4H-CSi, Si monovacancy neighboring P incorporated on the Si sublattice, 4H polytype, charge 0, Cs symmetry by PBEsol at r²SCAN's lattice (remark: the ground state's spin is unsure) → average P–C bond length over 2 bonds to the defect P 1.791 Å